Computed values

K2Zn6O7 (P42/mnm) by PBEsol+D3 => E$_{form}$ -1.56 eV/atom
NaLi$_{3}$AgCl$_{3}$Br$_{2}$ (Imm2, no. 44) by GGA-PBEsol => highest Gamma-point phonon wavenumber of the calculated cell 330.2 cm⁻¹
PdZn (R-3m, no. 166), (11-20) surface plane, film thickness 8.5 Å by GGA-PBEsol => calculated energy band gap 0.00 eV
BiSbSe$_{3}$ (Cm, no. 8), two-dimensional structure, 2-layer by optB88-vdW (remark: doubtful) => CBM depth below vacuum 5.32 eV
B$_{2}$NP (R3m, no. 160), (11-20) surface plane, film thickness 5.8 Å by LAK (remark: doubtful: it includes the strain energy of another functional's geometry) => γ$_{surf}$ -0.19 J/m^2
fergusonite yttrium niobate, (010) surface plane, film thickness 10.9 Å by HSE06@PBE => IP 8.32 eV
Ta$_{3}$CN$_{2}$ (Amm2, no. 38) by PET-MAD-S 1.6 (machine-learned potential) => average volume per atom 11.7 Å3/atom
calcium diantimonide (P2$_{1}$/m, no. 11) by GGA-PBEsol (remark: doubtful: it includes the strain energy of another functional's geometry) => E$_{form}$ -0.65 eV/atom
Cs$_{2}$SnGeBrCl$_{5}$ (Pmmm, no. 47) by PBE+D3 => E$_{form}$ -1.55 eV/atom
TaNbAsP (Imm2), neutral Ta vacancy, 36-atom cell, from the pure elements by GGA-PBEsol => E$_{f}$ 4.19 eV
Ga2AlP2As (Imm2), (010) surface, 7.8 Å film by GGA-PBEsol => γ$_{surf}$ 0.84 J/m^2
theta-alumina by revPBE+D3 => E$_{form}$ -2.97 eV/atom [experimental value: Al2O3 (corundum, R-3c): formation enthalpy = -1675 kJ/mol]
Mo$_{2}$V$_{2}$Se$_{3}$Te$_{5}$ (Pm, no. 6), two-dimensional structure, 1-layer by PBE+D3(BJ) (remark: doubtful) => workfunction 4.68 eV
Ba3Ta2O8 (R-3m) by GGA-PBE => average electron effective mass 0.43 m0
InAl$_{2}$AsSb$_{2}$ (P3m1, no. 156), (11-20) surface plane, film thickness 4.4 Å by r2SCAN meta-GGA => CBM depth below vacuum 3.64 eV
PtPdGeSi (P21/m), (001) surface, 18.2 Å film by r2SCAN meta-GGA => near-Fermi-level density of states (DOS, window half-width ≈ 0.2 eV) 0.264 states/eV per atom
CsKMg$_{2}$F$_{6}$ (Fm-3m, no. 225) by vdW-DF-C09 => average volume per atom 13.9 Å3/atom
YB$_{2}$C$_{2}$ (P4/mbm, no. 127) by PET-MAD-S 1.6 (machine-learned potential) => E$_{form}$ -0.59 eV/atom
Ga2NAs, (11-20) film, about 7 Å thick (on the ordered crystal's own axes), with P for the outermost As by r²SCAN+rVV10 => CBM depth below vacuum 4.43 eV
Cu$_{5}$Zn$_{8}$ (I-43m, no. 217), neutral copper antisite on the zinc site (CuZn) (11-fold site), 26 atoms per supercell by GGA-PBE (remark: doubtful: the average over energy may be far from the value at the Fermi level itself, and can even change the other way) => near-Fermi-level density of states (DOS, window half-width ≈ 0.4 eV) 0.237 states/eV per atom
AlGaPAs (Pmc2$_{1}$, no. 26) by HSE06@PBE => calculated energy band gap 1.80 eV
SnBiSbTe4, In substituting for Sn in a sheet, 1 in 4 by revPBE => calculated largest energy gap near the Fermi level 0.324 eV, calculated HOMO-LUMO energy gap ΔE$_{HL}$ 0.000 eV
Nb$_{2}$W (Fmmm, no. 69), (001) surface plane, film thickness 6.9 Å by GGA-PBE (remark: doubtful: it includes the strain energy of another functional's geometry) => γ$_{surf}$ 2.18 J/m^2
hcp cesium, substitutional rubidium (RbCs), 1/36 substitution by GGA-PBE => substitutional energy 0.00 eV
MoGaSi (P3$_{2}$12, no. 153) by GGA-PBE => E$_{form}$ -0.28 eV/atom
In$_{2}$GaN$_{3}$ (P3m1, no. 156), substitutional zinc on the indium site (ZnIn) (site 1 of 2), 1/8 substitution by HSE06 hybrid DFT => calculated largest energy gap near the Fermi level 0.965 eV, calculated HOMO-LUMO energy gap ΔE$_{HL}$ 0.000 eV
sinoite (disilicon dinitride oxide), (110) surface plane, film thickness 4.7 Å by GGA-PBE => IP 6.76 eV
RbC$_{2}$N$_{3}$, (100)-oriented slab, thickness ≈ 9 Å, As substituted for the outermost N by PBE0@PBE => CBM depth below vacuum 1.59 eV
LiPd$_{2}$Sn (Fm-3m, no. 225), neutral palladium vacancy (VPd), 32 atoms per supercell by GGA-PBE => near-Fermi-level density of states (DOS, window half-width ≈ 0.4 eV) 0.394 states/eV per atom
BiSbTe$_{3}$ (R3m, no. 160), two-dimensional structure, 2-layer by PBE+D3(BJ) (remark: doubtful) => CBM depth below vacuum 4.31 eV
AlIn2Ga2P5 (I-4m2) by GFN1-xTB (tight binding) => average volume per atom 23.5 Å3/atom
Ca$_{2}$Si$_{2}$P$_{3}$Br$_{3}$ (Cm, no. 8) by PET-OMat-S (machine-learned potential) => average volume per atom 26.4 Å3/atom